Relaxed structures from a DFT study of Si on Al's site near the interface of Al2O3 on Si(001)

They can include metastable forms and reference structures, such as a clean host or a free molecule. Learned potentials proposed many of the starting structures, and made any amorphous part.

A periodic cell (Al53H4O93Si105, charge +1), relaxed in r2SCAN:
255
Lattice="10.8885 0 0 0 10.8885 0 0.0498 0.3116 31.9149" pbc="T T T"
O 1.456 4.256 0.012
O 4.015 7.128 0.052
Si 8.391 2.56 0.525
Si 0.246 5.306 0.519
Si 5.09 5.951 0.513
Si 6.006 10.449 0.481
Si 7.729 8.774 0.624
Si 10.708 0.409 0.73
Si 2.572 3.209 0.682
Si 3.017 8.264 0.685
Si 6.872 1.349 1.831
Si 9.569 4.164 1.849
Si 1.371 6.978 1.802
Si 6.791 6.988 1.823
Si 9.473 9.688 1.9
Si 1.444 1.566 1.951
Si 4.102 4.369 1.972
Si 4.287 9.704 1.958
Si 5.518 2.861 3.137
Si 8.197 5.592 3.138
Si 2.838 0.168 3.232
Si 0.03 8.323 3.183
Si 10.89 2.863 3.312
Si 2.707 5.68 3.307
Si 5.515 8.283 3.345
Si 8.196 0.15 3.353
Si 6.856 4.229 4.538
Si 4.16 1.554 4.588
Si 1.377 4.261 4.632
Si 9.548 6.955 4.553
Si 1.415 9.687 4.553
Si 9.563 1.512 4.681
Si 4.102 6.976 4.672
Si 6.859 9.652 4.693
Si 5.491 5.575 5.944
Si 0.069 0.139 5.965
Si 5.485 0.173 5.987
Si 2.769 2.889 5.957
Si 8.191 2.903 5.978
Si 0.015 5.62 5.97
Si 8.232 8.291 5.998
Si 2.745 8.351 5.984
Si 1.413 1.513 7.33
Si 4.131 4.239 7.32
Si 9.557 4.255 7.343
Si 6.844 6.933 7.336
Si 1.394 6.975 7.339
Si 4.11 9.698 7.346
Si 9.599 9.675 7.332
Si 6.849 1.531 7.353
Si 2.754 0.155 8.712
Si 8.234 0.154 8.688
Si 0.034 2.872 8.688
Si 5.476 2.895 8.697
Si 2.776 5.602 8.68
Si 8.206 5.6 8.716
Si 0.05 8.335 8.709
Si 5.483 8.317 8.687
Si 4.122 1.522 10.04
Si 1.404 4.24 10.033
Si 6.867 9.677 10.041
Si 9.573 1.513 10.089
Si 6.848 4.237 10.071
Si 4.135 6.949 10.069
Si 9.566 6.991 10.056
Si 1.393 9.685 10.094
Si 5.523 0.186 11.37
Si 2.746 2.858 11.392
Si 8.178 2.864 11.444
Si 0.045 5.622 11.376
Si 5.535 5.619 11.446
Si 2.76 8.302 11.424
Si 8.211 8.329 11.444
Si 0.03 0.147 11.48
Si 4.162 4.185 12.702
Si 9.541 4.298 12.717
Si 4.183 9.694 12.68
Si 1.406 1.526 12.816
Si 6.833 1.489 12.845
Si 1.382 6.941 12.791
Si 6.904 6.973 12.862
Si 9.522 9.687 12.861
Si 2.823 5.527 14.019
Si 10.845 2.948 14.067
Si 5.528 8.428 14.112
Si 2.855 10.996 14.072
Si 5.451 2.868 14.176
Si 8.274 5.578 14.24
Si 10.878 8.281 14.181
Si 8.153 0.153 14.288
Si 4.15 6.979 15.274
Si 1.444 4.197 15.378
Si 1.437 9.679 15.384
Si 9.502 1.665 15.534
Si 6.827 4.202 15.549
Si 4.104 1.476 15.571
Si 9.599 6.945 15.704
Si 6.769 9.684 15.73
Si 0.463 0.612 16.431
Si 2.163 2.289 16.582
Si 2.673 8.142 16.634
Si 5.686 5.91 16.661
Si 0.522 5.808 16.779
Si 7.973 8.103 17.049
Si 5.598 0.433 17.106
Si 7.958 2.736 17.055
O 1.577 7.02 17.19
O 6.85 6.907 17.317
O 6.972 1.388 17.525
H 4.887 5.369 17.778
O 3.603 8.727 17.809
H 0.154 0.333 17.864
O 2.201 2.36 18.248
O 0.438 5.038 18.227
O 8.515 8.76 18.42
O 8.287 3.354 18.489
O 5.205 0.376 18.749
Al 1.629 0.858 19.297
Al 1.088 3.629 19.262
O 1.518 10.033 19.298
Al 7.037 0.898 19.417
Al 3.748 8.279 19.467
O 8.799 0.622 19.621
O 2.532 4.679 19.591
O 5.452 7.632 19.611
O 0.366 2.058 19.719
O 5.462 4.698 19.841
Al 1.186 6.056 19.755
O 7.944 5.628 19.871
Al 8.663 9.652 19.949
Al 6.282 6.173 20.032
O 2.27 7.481 20.022
O 10.711 7.214 20.105
Al 7.632 3.791 20.152
O 6.597 2.298 20.339
Al 4.457 0.21 20.431
Al 0.877 8.785 20.367
O 6.922 10.186 20.351
O 2.913 1.054 20.522
Al 3.935 4.435 20.574
O 0.326 4.684 20.605
Al 9.846 1.612 20.652
Al 9.137 6.653 20.708
O 4.301 9.404 20.725
O 10.19 9.639 20.827
Al 6.043 8.721 20.987
O 8.095 8.124 21.101
O 9.085 3.151 21.179
O 4.157 3.049 21.64
O 6.126 6.626 21.795
O 5.231 0.74 21.952
O 3.427 5.505 22.008
O 10.614 0.939 22.086
Al 2.857 1.9 22.076
Al 5.869 2.507 22.077
O 6.945 4.064 22.077
Al 10.436 4.458 22.149
O 1.4 9.212 22.131
O 9.097 5.715 22.244
O 1.557 3.099 22.407
Al 10.673 10.038 22.537
Al 4.669 6.478 22.758
O 6.239 9.14 22.762
O 7.381 1.675 22.935
Al 8.223 8.455 22.899
Al 6.683 10.937 22.928
Al 8.342 3.126 22.988
Al 2.189 4.65 22.971
O 0.734 5.608 23.076
Al 7.239 5.586 23.104
O 10.011 8.313 23.199
O 3.999 7.975 23.288
O 8.366 10.223 23.297
O 2.216 0.886 23.356
Al 2.439 8.769 23.433
Al 0.464 1.851 23.503
O 10.09 3.195 23.459
O 5.299 2.736 23.983
O 5.5 5.586 24.005
Al 10.921 6.998 23.957
O 7.677 7.156 23.973
O 7.971 4.363 24.329
Al 5.004 9.174 24.298
O 10.807 10.783 24.286
O 3.002 4.146 24.436
O 5.733 10.828 24.52
O 1.476 7.842 24.602
Al 4.762 4.215 24.709
O 3.192 9.732 24.799
Al 9.18 10.466 24.863
Al 2.141 0.456 25.105
Al 5.079 1.428 25.099
O 1.049 2.071 25.306
O 10.277 6.184 25.387
Al 8.898 5.077 25.604
O 3.455 1.587 25.732
Al 7.423 7.678 25.651
O 5.74 8.295 25.671
O 8.583 9.039 25.747
Al 2.33 3.176 25.857
O 8.616 0.601 26.224
Al 2.059 8.473 26.197
O 4.495 4.328 26.497
O 7.758 6.116 26.473
O 1.468 10.264 26.508
O 5.896 2.012 26.572
O 1.872 4.924 26.567
O 9.907 4.24 26.824
O 3.498 7.438 26.776
Al 0.32 5.766 26.919
Al 3.416 5.705 27.075
Al 7.383 1.377 27.173
O 0.845 7.56 27.228
Al 5.206 8.111 27.435
Al 8.229 9.755 27.39
Al 4.733 2.854 27.672
O 7.251 8.304 27.735
Al 0.378 10.883 27.735
O 2.709 2.887 27.762
Al 9.702 2.996 27.999
O 9.943 9.738 28.014
O 7.997 2.654 28.171
Al 7.624 6.605 28.195
O 7.06 10.903 28.222
O 5.666 6.532 28.267
O 10.653 1.53 28.378
O 4.676 9.425 28.393
Al 10.66 8.155 28.492
O 9.451 6.933 28.592
O 0.535 5.255 28.697
O 4.422 1.342 28.769
Al 1.913 4.199 28.893
O 3.329 5.273 28.861
Al 2.71 1.547 28.977
O 5.614 3.763 28.956
O 1.801 10.889 29.044
Al 5.464 10.754 29.113
O 7.981 5.228 29.298
Al 5.015 5.388 29.418
Al 7.299 3.637 29.516
Al 9.826 5.428 29.629
O 9.932 3.539 29.689
O 1.649 2.671 29.932
O 0.591 8.712 29.914
Al 10.846 2.107 30.209
Si 1.38 9.984 30.386
O 5.691 10.932 30.831
O 5.533 5.564 31.033
O 0.432 0.323 31.055
O 7.571 3.124 31.123
O 10.327 6.069 31.158
H 8.209 8.717 31.154
O 2.553 9.618 31.394
H 3.45 2.9 31.524
O 9.831 1.936 31.839

A periodic cell (Al53H4O93Si105, net moment 1 μB), relaxed in r2SCAN:
255
Lattice="10.8885 0 0 0 10.8885 0 0.0498 0.3116 31.9149" pbc="T T T"
O 1.505 4.404 0.101
O 4.005 7.124 0.057
Si 8.365 2.562 0.482
Si 0.227 5.371 0.519
Si 5.074 5.942 0.527
Si 6 10.444 0.477
Si 2.567 3.243 0.623
Si 7.728 8.78 0.629
Si 10.716 0.435 0.68
Si 3.01 8.265 0.687
Si 6.862 1.361 1.811
Si 9.545 4.181 1.809
Si 1.345 7.02 1.817
Si 6.778 6.995 1.821
Si 1.439 1.604 1.906
Si 9.483 9.72 1.875
Si 4.083 4.362 1.976
Si 4.276 9.718 1.95
Si 5.512 2.874 3.131
Si 8.19 5.604 3.126
Si 2.826 0.202 3.205
Si 0.018 8.363 3.189
Si 8.195 0.167 3.331
Si 10.88 2.885 3.274
Si 2.695 5.697 3.296
Si 5.508 8.299 3.339
Si 6.854 4.241 4.531
Si 9.541 6.971 4.544
Si 1.414 9.721 4.547
Si 4.154 1.567 4.58
Si 1.363 4.277 4.617
Si 9.561 1.536 4.661
Si 4.091 6.99 4.665
Si 6.858 9.669 4.681
Si 2.762 2.903 5.94
Si 5.485 5.59 5.931
Si 0.063 0.167 5.953
Si 5.478 0.188 5.975
Si 8.192 2.917 5.967
Si 10.896 5.639 5.959
Si 8.228 8.302 5.988
Si 2.741 8.371 5.973
Si 1.412 1.53 7.323
Si 6.848 1.543 7.341
Si 4.126 4.25 7.306
Si 9.557 4.269 7.335
Si 6.842 6.944 7.326
Si 1.391 6.99 7.328
Si 4.109 9.711 7.338
Si 9.598 9.69 7.318
Si 2.753 0.169 8.699
Si 8.234 0.167 8.674
Si 0.035 2.885 8.678
Si 5.473 2.905 8.681
Si 2.774 5.615 8.664
Si 8.205 5.614 8.703
Si 0.049 8.348 8.694
Si 5.482 8.326 8.675
Si 4.123 1.531 10.032
Si 1.408 4.251 10.026
Si 9.566 7.004 10.045
Si 6.871 9.685 10.03
Si 9.575 1.522 10.078
Si 6.848 4.246 10.056
Si 4.135 6.957 10.057
Si 1.395 9.696 10.082
Si 5.527 0.196 11.353
Si 2.748 2.864 11.378
Si 8.178 2.871 11.426
Si 0.048 5.636 11.359
Si 5.538 5.629 11.428
Si 2.761 8.309 11.407
Si 8.213 8.337 11.429
Si 0.036 0.159 11.465
Si 4.168 4.191 12.686
Si 9.544 4.306 12.697
Si 4.189 9.699 12.663
Si 1.415 1.531 12.809
Si 6.838 1.496 12.833
Si 1.387 6.948 12.779
Si 6.91 6.976 12.848
Si 9.529 9.694 12.846
Si 10.854 2.957 14.038
Si 2.828 5.533 13.996
Si 5.533 8.43 14.089
Si 2.864 10.997 14.053
Si 5.458 2.873 14.159
Si 8.28 5.585 14.218
Si 10.885 8.286 14.16
Si 8.161 0.163 14.268
Si 4.158 6.98 15.257
Si 1.455 4.197 15.356
Si 1.451 9.671 15.372
Si 9.518 1.672 15.511
Si 6.84 4.205 15.534
Si 4.113 1.48 15.554
Si 9.609 6.947 15.685
Si 6.784 9.681 15.706
Si 0.478 0.611 16.408
Si 2.164 2.286 16.55
Si 5.703 5.919 16.639
Si 2.677 8.128 16.621
Si 0.528 5.802 16.753
Si 7.981 2.738 17.025
Si 7.986 8.101 17.032
Si 5.621 0.433 17.064
O 1.587 7.004 17.215
O 6.859 6.909 17.338
O 7.001 1.382 17.512
H 4.896 5.383 17.753
O 3.598 8.72 17.805
H 0.173 0.352 17.852
O 2.176 2.359 18.232
O 0.427 5.029 18.212
O 8.533 8.753 18.416
O 8.308 3.333 18.48
O 5.232 0.376 18.721
Al 1.091 3.613 19.238
Al 1.65 0.854 19.276
O 1.525 10.03 19.315
Al 7.064 0.895 19.374
Al 3.743 8.273 19.456
O 8.825 0.618 19.638
O 2.537 4.673 19.555
O 5.446 7.615 19.615
Al 1.186 6.053 19.697
O 0.403 2.038 19.787
O 5.487 4.677 19.814
O 7.963 5.61 19.86
Al 8.679 9.653 19.935
Al 6.299 6.158 19.989
O 2.27 7.472 20.024
Al 7.652 3.768 20.124
O 10.71 7.215 20.088
O 6.629 2.272 20.336
O 6.931 10.185 20.322
Al 4.493 0.2 20.386
Al 0.877 8.775 20.356
O 2.953 1.047 20.496
Al 3.946 4.421 20.521
O 0.339 4.683 20.587
Al 9.876 1.572 20.693
Al 9.133 6.664 20.681
O 4.314 9.401 20.709
O 10.197 9.65 20.847
Al 6.053 8.728 20.951
O 8.093 8.127 21.085
O 9.1 3.129 21.188
O 4.209 3.053 21.596
O 6.153 6.579 21.774
O 5.232 0.73 21.94
Al 5.885 2.486 22.05
O 3.421 5.483 21.969
Al 2.968 1.868 22.065
O 6.959 4.031 22.08
Al 10.403 4.477 22.1
O 1.4 9.168 22.127
O 10.604 0.915 22.195
O 9.089 5.731 22.23
O 1.634 3.073 22.353
Al 10.695 9.99 22.568
Al 4.69 6.413 22.715
O 6.257 9.131 22.738
Al 2.188 4.646 22.935
Al 8.203 8.456 22.884
O 7.348 1.685 22.992
Al 8.353 3.114 23.001
Al 6.676 10.933 22.957
O 0.711 5.571 23.064
Al 7.23 5.563 23.084
O 4.014 7.912 23.242
O 9.99 8.289 23.188
O 8.39 10.224 23.328
O 2.282 0.891 23.352
Al 0.566 1.973 23.418
O 10.124 3.228 23.432
Al 2.414 8.619 23.398
Al 10.852 6.937 23.943
O 5.086 2.627 24.023
O 5.489 5.499 23.96
O 7.647 7.148 23.952
O 7.969 4.357 24.329
Al 4.972 9.126 24.254
O 2.944 4.136 24.44
O 0.048 10.602 24.413
O 5.687 10.772 24.506
O 1.439 7.725 24.575
Al 4.715 4.177 24.744
O 3.086 9.589 24.763
Al 9.223 10.426 24.895
Al 1.996 0.346 25.028
Al 4.973 1.318 25.16
O 1.117 2.097 25.229
O 10.165 6.232 25.398
Al 8.826 5.089 25.641
Al 7.394 7.674 25.617
O 5.707 8.276 25.648
O 8.553 9.021 25.771
Al 2.044 3.464 25.885
O 3.472 0.936 26.026
Al 2.019 8.408 26.14
O 8.551 0.607 26.171
O 1.778 5.192 26.388
O 5.801 2.085 26.529
O 4.504 4.459 26.492
O 7.681 6.151 26.5
O 1.601 10.284 26.656
O 9.881 4.222 26.777
O 3.467 7.493 26.812
Al 0.23 5.868 26.947
Al 7.315 1.454 27.092
Al 3.353 5.74 27.084
O 0.783 7.644 27.219
Al 5.16 8.152 27.398
Al 8.199 9.806 27.381
O 2.645 3.059 27.554
Al 4.558 2.902 27.709
Al 3.271 11.033 27.694
O 7.152 8.396 27.792
Al 0.391 10.921 27.871
Al 9.654 3.016 27.999
O 9.918 9.786 27.992
O 7.931 2.719 28.093
O 4.51 9.704 28.089
Al 7.559 6.671 28.226
O 7.04 10.973 28.176
O 5.592 6.64 28.335
O 10.607 1.564 28.388
O 9.434 6.954 28.534
Al 10.626 8.209 28.526
O 4.38 1.274 28.562
O 0.513 5.233 28.633
O 3.269 5.303 28.846
Al 1.9 4.114 28.933
O 5.551 3.782 28.951
O 1.881 10.8 28.977
Al 5.51 10.89 29.102
O 7.921 5.293 29.299
Al 4.948 5.406 29.43
Al 7.263 3.679 29.493
Al 9.813 5.434 29.611
O 9.79 3.578 29.669
O 0.548 8.775 29.937
O 1.513 2.905 30.073
Al 10.861 2.211 30.202
Si 1.425 10.024 30.373
O 5.696 10.875 30.797
O 0.477 0.356 31.019
O 5.506 5.571 31.031
O 7.513 3.109 31.089
O 10.339 6.105 31.116
H 8.189 8.728 31.148
O 2.598 9.584 31.348
H 3.454 2.97 31.463
O 9.806 1.94 31.791

A periodic cell (Al53H4O93Si105, charge +1), relaxed in r2SCAN:
255
Lattice="10.8885 0 0 0 10.8885 0 0.0498 0.3116 31.9149" pbc="T T T"
O 1.462 4.236 0.06
O 4.112 7.04 0.069
Si 8.374 2.613 0.544
Si 0.266 5.312 0.519
Si 5.177 5.872 0.541
Si 10.743 0.452 0.56
Si 3.114 8.242 0.552
Si 6.04 10.454 0.573
Si 2.574 3.175 0.704
Si 7.757 8.778 0.653
Si 1.412 7.02 1.724
Si 6.825 6.983 1.84
Si 9.536 9.743 1.832
Si 6.889 1.385 1.86
Si 1.416 1.549 1.94
Si 9.561 4.211 1.857
Si 4.265 9.701 1.938
Si 4.126 4.333 1.973
Si 0.058 8.35 3.125
Si 2.831 0.178 3.218
Si 5.528 2.857 3.168
Si 8.222 5.619 3.171
Si 8.243 0.156 3.324
Si 0.01 2.884 3.291
Si 2.728 5.701 3.257
Si 5.51 8.283 3.326
Si 6.871 4.241 4.545
Si 9.587 6.992 4.537
Si 1.425 9.69 4.537
Si 4.162 1.548 4.588
Si 1.389 4.286 4.597
Si 9.58 1.53 4.667
Si 4.109 6.976 4.657
Si 6.876 9.666 4.654
Si 0.081 0.15 5.947
Si 2.773 2.906 5.933
Si 5.5 5.584 5.938
Si 5.502 0.174 5.97
Si 8.206 2.91 5.972
Si 0.037 5.639 5.951
Si 8.247 8.312 5.973
Si 2.755 8.356 5.967
Si 1.423 1.527 7.311
Si 6.858 1.538 7.34
Si 4.137 4.247 7.306
Si 9.575 4.27 7.323
Si 6.861 6.948 7.315
Si 1.407 6.986 7.329
Si 4.125 9.702 7.327
Si 9.607 9.693 7.316
Si 2.766 0.166 8.689
Si 8.243 0.166 8.677
Si 0.044 2.884 8.672
Si 5.483 2.902 8.68
Si 2.786 5.611 8.668
Si 8.219 5.612 8.696
Si 0.057 8.347 8.69
Si 5.496 8.326 8.671
Si 4.13 1.531 10.025
Si 1.413 4.25 10.02
Si 6.857 4.247 10.049
Si 9.575 7.002 10.038
Si 6.875 9.687 10.028
Si 9.581 1.526 10.073
Si 4.146 6.959 10.053
Si 1.402 9.697 10.072
Si 5.528 0.195 11.356
Si 2.753 2.866 11.377
Si 8.183 2.875 11.427
Si 0.052 5.632 11.359
Si 5.545 5.627 11.428
Si 2.768 8.313 11.406
Si 8.218 8.338 11.428
Si 0.038 0.157 11.461
Si 4.171 4.194 12.685
Si 9.545 4.309 12.698
Si 4.188 9.705 12.666
Si 1.411 1.535 12.8
Si 6.837 1.5 12.83
Si 1.388 6.952 12.773
Si 6.91 6.981 12.844
Si 9.53 9.697 12.842
Si 10.847 2.957 14.046
Si 2.831 5.538 13.999
Si 5.533 8.434 14.094
Si 2.858 11.006 14.06
Si 5.453 2.876 14.163
Si 8.278 5.587 14.223
Si 10.881 8.29 14.163
Si 8.157 0.161 14.269
Si 4.154 6.989 15.26
Si 1.449 4.206 15.351
Si 1.439 9.684 15.37
Si 9.503 1.674 15.515
Si 6.83 4.211 15.535
Si 4.104 1.487 15.563
Si 9.602 6.955 15.687
Si 6.777 9.688 15.712
Si 0.463 0.62 16.41
Si 2.154 2.299 16.563
Si 5.691 5.92 16.646
Si 2.674 8.148 16.621
Si 0.525 5.813 16.75
Si 7.957 2.741 17.036
Si 7.977 8.108 17.038
Si 5.599 0.432 17.083
O 1.579 7.022 17.177
O 6.851 6.915 17.318
O 6.973 1.388 17.51
H 4.89 5.379 17.763
O 3.592 8.734 17.805
H 0.157 0.365 17.851
O 2.147 2.366 18.235
O 0.44 5.038 18.197
O 8.518 8.759 18.418
O 8.279 3.348 18.48
O 5.208 0.371 18.729
Al 1.621 0.849 19.28
Al 1.051 3.614 19.253
O 1.493 10.026 19.285
Al 7.033 0.899 19.39
Al 3.728 8.275 19.459
O 8.794 0.624 19.62
O 2.495 4.66 19.612
O 5.433 7.626 19.605
Al 1.157 6.051 19.726
O 0.374 2.031 19.788
O 5.446 4.687 19.825
O 7.929 5.623 19.858
Al 8.656 9.66 19.941
Al 6.266 6.165 20
O 2.249 7.471 20.009
Al 7.617 3.779 20.134
O 10.687 7.223 20.091
O 6.581 2.285 20.329
Al 0.852 8.784 20.349
O 6.908 10.189 20.33
Al 4.475 0.199 20.413
O 2.927 1.038 20.488
O 0.251 4.682 20.548
Al 3.92 4.417 20.556
Al 9.83 1.582 20.687
Al 9.109 6.666 20.685
O 4.292 9.396 20.721
O 10.175 9.665 20.845
Al 6.04 8.724 20.968
O 8.078 8.138 21.093
O 9.061 3.137 21.172
O 4.152 3.037 21.627
O 6.133 6.613 21.774
O 5.216 0.727 21.962
Al 2.868 1.867 22.05
O 3.43 5.497 21.993
Al 5.858 2.487 22.064
O 6.928 4.05 22.067
Al 10.389 4.482 22.099
O 1.39 9.196 22.099
O 10.521 0.932 22.192
O 9.06 5.735 22.236
O 1.571 3.098 22.357
Al 10.685 10.012 22.568
Al 4.673 6.468 22.724
O 6.245 9.14 22.753
O 7.371 1.661 22.934
Al 2.188 4.645 22.945
Al 8.189 8.462 22.896
Al 8.323 3.12 22.979
O 0.729 5.596 22.978
Al 6.675 10.929 22.978
Al 7.221 5.581 23.081
O 9.978 8.286 23.177
O 2.148 0.879 23.309
O 4.018 7.964 23.273
Al 0.488 1.969 23.433
O 10.076 3.258 23.428
Al 2.429 8.71 23.377
O 8.34 10.191 23.45
Al 10.883 6.942 23.885
O 5.261 2.713 23.977
O 5.485 5.589 23.984
O 7.63 7.164 23.974
O 7.902 4.343 24.329
Al 4.96 9.163 24.309
O 2.981 4.133 24.432
O 10.898 10.577 24.369
O 1.483 7.733 24.499
O 5.671 10.806 24.528
Al 4.755 4.211 24.683
O 3.107 9.674 24.773
Al 9.251 10.337 24.975
Al 1.943 0.367 25.053
Al 4.986 1.402 25.081
O 0.973 2.077 25.239
O 10.232 6.04 25.253
Al 8.825 5.039 25.609
Al 7.397 7.67 25.641
O 3.349 1.494 25.659
Al 2.325 3.079 25.816
O 5.714 8.344 25.751
O 8.632 8.924 25.899
Al 1.972 8.425 26.103
O 8.602 0.468 26.326
O 5.851 1.97 26.546
O 4.562 4.377 26.464
O 7.76 6.161 26.517
O 1.888 4.837 26.606
O 1.429 10.173 26.566
O 9.861 4.178 26.793
Al 0.281 5.659 26.786
O 3.464 7.468 26.813
O 0.709 7.425 26.94
Al 3.446 5.703 27.056
Al 7.331 1.312 27.171
Al 5.162 8.089 27.502
Al 8.283 9.709 27.52
O 2.844 2.882 27.706
Al 4.779 2.904 27.658
O 7.131 8.359 27.907
Al 9.716 2.905 27.972
Al 0.52 10.78 27.98
O 7.993 2.577 28.164
O 10.015 9.669 28.196
O 6.933 10.844 28.226
O 10.754 1.505 28.336
O 5.613 6.549 28.304
Al 7.652 6.658 28.252
Al 10.833 8.057 28.386
O 0.496 5.303 28.603
Al 1.897 4.253 28.727
O 9.463 7.022 28.672
O 4.3 9.388 28.727
O 4.504 1.395 28.831
O 3.337 5.288 28.832
O 5.663 3.791 28.924
Al 2.787 1.68 29.045
O 2.121 10.951 28.974
O 1.506 8.541 29.076
Al 5.46 10.835 29.237
O 8.011 5.232 29.261
Al 5.011 5.366 29.447
Al 7.349 3.634 29.507
Si 2.729 9.469 29.483
O 9.93 3.525 29.633
Al 9.845 5.43 29.602
O 1.665 2.821 29.831
Al 10.902 2.129 30.211
O 0.438 0.549 30.943
O 5.714 10.913 30.909
O 5.598 5.509 31.037
O 7.554 3.167 31.13
O 10.405 6.07 31.112
O 2.937 9.426 31.065
H 8.161 8.738 31.154
H 3.424 2.855 31.519
O 9.792 2.055 31.908
